Computed values

compound	symmetry	method	density of electronic states g(E) within roughly 0.4 eV on either side of the Fermi level [states/eV per atom]
Ti4Co7Ge6	Im-3m	LDA	0.754